[r2SCAN+SOC] LiCuAg3Zn4 (space group Imm2, No. 44), under biaxial strain of +1.5% in the (010) plane, other dimensions fixed: electronic DOS in a window of about ±0.2 eV centered on the Fermi energy = 0.260 states/eV per atom
[r2SCAN] Nb4Mn4Ni4Tl3Ga (space group P-43m, No. 215) (remark: not the ground state): electronic DOS in a window of about ±0.4 eV centered on the Fermi energy = 0.932 states/eV per atom, DOS spin polarization near EF = -50.15 %, highest spin magnetic moment among all atomic sites = 3.380 μB
[r2SCAN] In2Al2PSb3 (space group P-4m2, No. 115): bulk modulus B0 = 54 GPa
[r2SCAN] Cu5Fe (space group Cmmm, No. 65): a = 3.600 Å, lattice constant b = 11.00 Å, c lattice constant = 3.536 Å, volumetric mass density = 8.864 g/cm3, mean nearest-neighbor separation = 2.523 Å
[MACE-MPA-0 (machine-learned potential)] RbInI4O12 (space group C2, No. 5) (remark: without LO-TO splitting): ω_max(Γ) = 777 cm^-1
[r2SCAN] Ta4Mo3 (space group C2/m), -0.5% biaxial strain in the (001) plane: cell volume per atom = 17 A^3/atom
[r2SCAN] Sc4MgZnGa2 (space group P4/mmm, No. 123): computed bandgap = 0.0 eV
[HSE06+D3(BJ)] C8H6Se2 (space group P21/c): computed bandgap = 3.2 eV